Simulation summary

PBEsol predicts that calcium gallate (Pnma) has a net magnetic moment of 0.00 μB per atom. r2SCAN gives PdF2-type zinc difluoride a net magnetic moment of 0.00 μB per atom. r2SCAN predicts that MgInGa2 (P4/mmm) has a net magnetic moment of 0.00 μB per atom. r2SCAN predicts that Al2MoN4 (I-42d) has a net magnetic moment of 0.00 μB per atom. PBEsol predicts that Sc3TiPt4 (Im-3m) has a net magnetic moment of 0.00 μB per atom. r2SCAN gives Zn4In2As3I5 (Pmm2) a net magnetic moment of 0.00 μB per atom. r2SCAN predicts that SrP (P-62m) has a net magnetic moment of 0.00 μB per atom. r²SCAN+rVV10 predicts that Cs2Cd3Te4 (P4_2/mcm) has a net magnetic moment of 0.00 μB per atom. r2SCAN predicts that ScIr3B (Pm-3m) has a net magnetic moment of 0.00 μB per atom. r²SCAN+rVV10 gives orthorhombic lithium titanyl phosphate a net magnetic moment of 0.00 μB per atom. r2SCAN predicts that calciborite (calcium metaborate) (Pccn) has a net magnetic moment of 0.00 μB per atom. r2SCAN gives molybdenum(VI) oxide (P2/c) a net magnetic moment of 0.00 μB per atom. r2SCAN gives CsCl2F (Pnma) a net magnetic moment of 0.00 μB per atom. r2SCAN gives MgZnAl2Sb2Te2 (P2_1) a net magnetic moment of 0.00 μB per atom. r²SCAN+rVV10 gives CsYP2Se6 (P312) a net magnetic moment of 0.00 μB per atom. r2SCAN predicts that SrCu3O4 (Pm-3n) has a net magnetic moment of 0.00 μB per atom.